Calculated properties

We ran PET-OMAD-S (machine-learned potential) on MgAg$_{2}$SnS$_{4}$ in I$\bar{4}$2m, tetragonal and found that its shear modulus (Hill average) is 17.56 GPa, its Young's modulus (Hill average) is 47.76 GPa, its elastic constant C11 is 69.66 GPa, its elastic constant C12 is 50.21 GPa, its elastic constant C13 is 49.74 GPa and its elastic constant C33 is 72.77 GPa.
When C4H14I2CoN2O6 in P21/c is calculated with DFT-r2SCAN, the shear modulus (Hill average) is 5.91 GPa, the Young's modulus (Hill average) is 15.02 GPa, the largest spin moment on one atom is 2.628 μB, the Poisson's ratio (Hill average) is 0.272, the longitudinal speed of sound in a polycrystal is 2.824 km/s and the transverse speed of sound in a polycrystal is 1.581 km/s.
We ran PET-OMat-S (machine-learned potential) on Ag$_{3}$AuSb$_{4}$Te$_{4}$ in P$\bar{1}$, triclinic (P-1 order with 50% unlike pairs) and found that its shear modulus (Hill average) is 13.23 GPa, its Young's modulus (Hill average) is 34.18 GPa, its highest zone-centre vibration of the computed cell is 166.6 cm⁻¹, its energy relative to the Cm order is 0.181 meV/atom, its Poisson's ratio (Hill average) is 0.292 and its longitudinal speed of sound in a polycrystal is 2.505 km/s.
We ran PET-OMat-S (machine-learned potential) on Nb$_{8}$CuNi$_{3}$Ga$_{12}$ in R$\bar{3}$m, rhombohedral and found that its shear modulus (Hill average) is 95.01 GPa, its Young's modulus (Hill average) is 236.6 GPa, its elastic constant C11 is 270.0 GPa, its elastic constant C12 is 85.27 GPa, its elastic constant C13 is 94.99 GPa and its elastic constant C33 is 305.9 GPa.